* GaAlP2 (P-4m2), (100) surface, 17.3 Å film: DFT (LDA) E_vac − E_CBM 4.70 eV
* Ti3GeO8 (Pm), neutral O vacancy (site 4 of 8), 24-atom cell: DFT-PBEsol average nearest-neighbor outward relaxation at the defect site 0.041 Å, max. displacement of host atoms 1.204 Å
* SnCdO3 (C2/m), (001) surface plane, film thickness 21.1 Å: DFT-PBEsol ionization energy 6.98 eV
* InTe, (110) film, about 13 Å thick, with Hg for the outermost In: DFT-PBEsol density of electronic states g(E) within roughly 0.2 eV on either side of the Fermi level 0.301 states/eV per atom